Computed values

one Mn atom on free-standing monolayer h-BN with a single B vacancy whose 3 rim atoms are replaced by O (at the transition state for passing through) was studied in r2SCAN+rVV10, where its out-of-plane distance from the centre plane of the sheet equals 0.00 Å, its Bader partial charge of manganese equals 1.11 e, its atomic moment of manganese by Hirshfeld analysis equals 3.25 Bohr magnetons, its total magnetization equals 3 Bohr magnetons, its minimum Mn–O distance equals 1.87 Å and its minimum Mn–B distance equals 2.07 Å. Within r2SCAN+rVV10, a single Sn adatom on suspended graphene containing a H-passivated divacancy, one H on each of its 4 edge atoms (at the transition state for passing through) is found to have an out-of-plane distance from the centre plane of the sheet of 0.01 Å, a Bader partial charge of tin of 1.55 e, an atomic moment of tin by Hirshfeld analysis of 0.00 Bohr magnetons, a total magnetization of 0 Bohr magnetons, a minimum Sn–C distance of 2.20 Å and a ΔE_def(sheet) of 6.31 eV. Within r2SCAN+rVV10, one Nb atom on free-standing pristine graphene (where it lands) (remark: this method missed its lab check) is found to have an out-of-plane distance from the centre plane of the sheet of 2.07 Å. Within r2SCAN+rVV10, single Sn adatom on a free-standing h-BN monolayer containing a single B vacancy (at the transition state for passing through) (remark: the path didn't fully converge) is found to have an out-of-plane distance from the centre plane of the sheet of 0.55 Å, a Bader partial charge of tin of 1.48 e, an atomic moment of tin by Hirshfeld analysis of 0.62 Bohr magnetons, a total magnetization of 1 Bohr magnetons, a minimum Sn–N distance of 1.93 Å and a ΔE_def(sheet) of 1.67 eV. Within r2SCAN+rVV10, one Mg atom on free-standing monolayer 1H-MoSe2 with two neighbouring empty Se columns (at its deepest site) is found to have an out-of-plane distance from the centre plane of the sheet of 1.99 Å, a Bader partial charge of magnesium of 1.54 e, an atomic moment of magnesium by Hirshfeld analysis of 0.00 Bohr magnetons, a total magnetization of 0 Bohr magnetons, a minimum Mg–Se distance of 2.59 Å and a minimum Mg–Mo distance of 2.73 Å. one Fe adatom on free-standing 1L 1H-MoS2 with one substitutional Re (Re_Mo) (where it lands) was studied in r2SCAN+rVV10 (remark: this method missed its lab check), where its out-of-plane distance from the centre plane of the sheet equals 2.47 Å. one strontium atom on free-standing graphene with a double vacancy whose 4 edge atoms are replaced by oxygen (at the transition state for passing through) was studied in r2SCAN+rVV10 (remark: the highest hop lies on one face, not in the crossing), where its out-of-plane distance from the centre plane of the sheet equals 1.43 Å, its Bader partial charge of strontium equals 1.65 e, its minimum Sr–O distance equals 2.25 Å, its minimum Sr–C distance equals 2.76 Å and its ΔE_def(sheet) equals 2.07 eV. one Mn atom on suspended single-layer 1H-WSe2 with two vertically aligned Se vacancies, one per face (where it lands) was studied in r2SCAN+rVV10 (remark: this method missed its lab check), where its out-of-plane distance from the centre plane of the sheet equals 1.95 Å. one Mo atom on free-standing monolayer h-BN with a six-atom hole (one ring) whose 6 rim atoms each carry one H (at the transition state for passing through) was studied in r2SCAN+rVV10 (remark: the top is a crossing of two electronic states), where its out-of-plane distance from the centre plane of the sheet equals 0.73 Å, its Bader partial charge of molybdenum equals 0.73 e, its atomic moment of molybdenum by Hirshfeld analysis equals 1.89 Bohr magnetons, its total magnetization equals 2 Bohr magnetons, its minimum Mo–H distance equals 1.71 Å and its minimum Mo–B distance equals 2.20 Å. lone silver adatom on suspended monolayer 1H-TaS2 with a tantalum monovacancy (at the transition state for passing through) was studied in rev-vdW-DF2, where its out-of-plane distance from the centre plane of the sheet equals 1.10 Å, its Bader partial charge of silver equals 0.29 e, its atomic moment of silver by Hirshfeld analysis equals 0.00 Bohr magnetons, its total magnetization equals 0 Bohr magnetons, its minimum Ag–S distance equals 2.37 Å and its minimum Ag–Ta distance equals 3.04 Å. Within r2SCAN+rVV10, single Cd atom on a pristine graphene monolayer without a substrate (where it lands) (remark: this method missed its lab check) is found to have an out-of-plane distance from the centre plane of the sheet of 3.36 Å. one Al atom on free-standing monolayer 1H-NbS2 with two S vacancies, one in each face and as close as they can be (where it lands) was studied in rev-vdW-DF2 (remark: the same calculation in r2SCAN+rVV10 missed its lab check), where its out-of-plane distance from the centre plane of the sheet equals 1.98 Å. Within r2SCAN+rVV10, single Re atom on free-standing graphene with a six-atom vacancy (one ring removed) whose 6 edge atoms are each terminated by one F (at the transition state for passing through) is found to have an out-of-plane distance from the centre plane of the sheet of 1.89 Å, a Bader partial charge of rhenium of 0.85 e, an atomic moment of rhenium by Hirshfeld analysis of 4.05 Bohr magnetons, a total magnetization of 5 Bohr magnetons, a minimum Re–C distance of 2.02 Å and a minimum Re–F distance of 2.10 Å. Within r2SCAN+rVV10, one Rh atom on free-standing monolayer 1H-MoSe2 with two neighbouring empty Se columns (at the transition state for passing through) is found to have an out-of-plane distance from the centre plane of the sheet of 0.58 Å, a Bader partial charge of rhodium of -0.17 e, an atomic moment of rhodium by Hirshfeld analysis of 0.15 Bohr magnetons, a total magnetization of 1 Bohr magnetons, a minimum Rh–Mo distance of 2.20 Å and a minimum Rh–Se distance of 2.62 Å. one Li atom on suspended single-layer 1H-WS2 with two vertically aligned S vacancies, one per face (where it lands) was studied in r2SCAN+rVV10 (remark: this method missed its lab check), where its out-of-plane distance from the centre plane of the sheet equals 2.50 Å. one Ar atom on free-standing monolayer h-BN with a divacancy (in its physisorption well) was studied in r2SCAN+rVV10, where its out-of-plane distance from the sheet's midplane equals 3.12 Å, its in-plane radial distance r from the defect center equals 0.09 Å, its AIM atomic charge q(Ar) equals -0.01 e, its minimum interatomic distance d_min between guest argon and the sheet's boron equals 3.58 Å, its minimum interatomic distance d_min between guest argon and the sheet's nitrogen equals 3.62 Å and its displacement of the most displaced sheet atom equals 0.04 Å.